Computed values

aqueous [Ru(NH3)2(OH)(H2O)3]²⁺ (octahedral, doublet) was studied in B3LYP-D4/C-PCM with no outer waters, where its shortest bond length from Ru to ammonia equals 2.072 Å, its longest bond length from Ru to ammonia equals 2.080 Å, its Ru–O distance to the hydroxido ligand equals 1.923 Å, its shortest Ru–O(water) distance equals 2.123 Å and its max. ruthenium–water bond length r(Ru–O_w) equals 2.157 Å.